Simulation summary

| formula | symmetry | system | method | remark | result |
|---|---|---|---|---|---|
| BaSrSi₄ | P3̄m1, no. 164 | - | r²SCAN+rVV10 | - | DOS within ~0.2 eV of E_F 0.238 states/eV per atom |
| PdFe | R-3m | - | DFT-PBE | - | mass per unit volume 9.698 g/cm3; mean NN distance 2.681 Å; a-axis length 2.716 Å; lattice parameter c 13.05 Å; average nearest-neighbor distance at the 12-coordinate Pd site 2.699 Å |
| In₃AlN₄ | Pm, no. 6 | [100] axis strained uniaxially by +1% | mBJ | - | computed E_g (direct) 1.321 eV |
| Mo₄Se₇S | - | 2D sheet | GFN1-xTB (tight binding) | doubtful | m_h* (harmonic average over directions) 2.061 m0 |
| LiYS2 | R-3m | - | DFT-PBE | - | computed band gap E_g 1.84 eV |
| PbSiC₂ | R3m, no. 160 | - | LAK | - | computed E_g (direct) 0.888 eV |
| Cd₃Zn₂O₅ | R3̄m, no. 166 | +2% [0001] uniaxial strain, lateral dimensions fixed | DFT-PBE | doubtful | DOS within ~0.2 eV of E_F 0.023 states/eV per atom |
| SiGe | P6₃/mmc, no. 194 | - | PET-OMAD-S (machine-learned potential) | - | G_VRH 27.41 GPa; isotropic Young's modulus in the Voigt–Reuss–Hill (VRH) scheme 73.94 GPa; energy relative to the Cm phase 263.9 meV atom⁻¹ |
| Pb4SSeTe2 | R3m | +1% biaxial strain in the (0001) plane | DFT (LDA) | - | out-of-plane strain ε_⊥ for the (0001) orientation -1.129 % |
| RuIr2NbO8 | Cmm2 | -1.6% uniaxial strain along [001] | DFT-PBE | - | DOS within ~0.4 eV of E_F 0.459 states/eV per atom; largest local magnetic moment (spin contribution) 0.000 Bohr magnetons; strain energy per atom 2.191 meV atom⁻¹; uniaxial stress σ (positive in tension) -3.959 GPa |
| Er₄NiBiSb₈ | C2/m, no. 12 | - | DFT-PBE | 4f levels left out | computed E_g sampled on the k-grid (possibly larger than the full-zone gap, set to 0 when less than 0.1 eV) 0.00 eV |
| PbGe₇ | P3m1, no. 156 | - | GFN1-xTB (tight binding) | - | elastic tensor component C44 21.45 GPa |